Simulation summary

We ran HSE06 on r²SCAN geometries on an In atom (bonded to 6 O; 2.82 Å from the defect) at interstitial H (charge -1; as a hydroxyl; nearest metals Zn at 2.4 Å, Zn at 2.5 Å, Ga at 2.5 Å, Ga at 2.5 Å and In at 2.8 Å) in amorphous-phase InGaZnO4 (remark: such values missed their lab check, which had only other elements; a learned potential made the glass; metals trap two of the electrons, and in HSE06 such forms are almost never as stable as charge +1) and found that its ¹¹⁵In C_Q is 135 MHz.